[DFT-PBE] orthorhombic AlSb in Immm: DOS near E_F (about ±0.4 eV) = 0.335 states/eV per atom
[HSE06@PBE] monoclinic SnWO₅ in Pm: calculated minimum vertical band gap = 2.671 eV
[DFT-PBEsol] monoclinic Al₂ScIn₃N₆ in C2: volume = 11.0 Å³ per atom
[PBE+D3(BJ)] hcp Ag, under biaxial strain of -3.6% in the (0001) plane (remark: doubtful): strain energy = 33.11 meV/atom
[PBE+D3(BJ)] W3SnS5Se3 in P3m1, -1.5% uniaxial strain along [11-20]: average transverse strain = 0.342 %
[HSE06@PBE] trigonal LaLuY₂O₆ in P3m1, under biaxial strain of -2.25% in the (0001) plane: calculated bandgap energy = 5.87 eV
[DFT-PBEsol] tetragonal ordered BaZr₀.₅Ti₀.₅O₃ in P4/mmm, +2% biaxial (100) strain at constant perpendicular cell length: strain energy = 12.89 meV/atom, half-trace of the in-plane stress tensor (compression negative) = 7.404 GPa
[DFT-PBE] orthorhombic WVO₄ in Pmn2₁, under biaxial strain of -1.5% in the (010) plane: longest V bond length in the first coordination shell = 2.024 Å, strain perpendicular to the (010) plane = 1.574 %
[DFT-r2SCAN] Rb2PtSi2 in P-3m1: cell parameter a = 5.958 Å, lattice constant c = 6.618 Å, theoretical density = 3.447 g/cc, avg. NN distance r_NN = 2.706 Å
[AM05] YAlO3 in R-3c: electron effective mass = 1.06 mₑ
[DFT-PBE] orthorhombic Cu₃NbSe₂S₂ in Cmm2, under biaxial strain of -0.5% in the (001) plane: harmonic mean of the directional hole effective masses = 0.679 mₑ, strain energy = 0.410 meV/atom, half-trace of the in-plane stress tensor (compression negative) = -0.464 GPa
[SevenNet-0 (machine-learned potential)] In3Ga2P3As2 in R3m, at 2 GPa (remark: without LO-TO splitting): highest optical phonon frequency at Γ = 333 cm^-1
[PBE+U] monoclinic Sr₃ScMnO₆ in C2/c: enthalpy of formation = -3.09 eV per atom
[PBE+D3] cinnabar-type HgSe, under biaxial strain of +0.5% in the (0001) plane: calculated minimum vertical band gap = 0.664 eV [experiment: unstrained HgSe (F-43m): band gap = 0.0 eV (zero-gap material)]
[optB88-vdW] monoclinic K₂BiCPO₇ in P2₁/m, ε_[100] = +4.5%, uniaxial (remark: doubtful): electron effective mass = 1.39 mₑ
[DFT-PBEsol] hexagonal RhAl₃ in P-6m2, constrained to the CoAl₃ lattice: DOS near E_F (about ±0.2 eV) = 0.439 states/eV per atom, ⟨v_F⟩ = 5.235 10⁵ m/s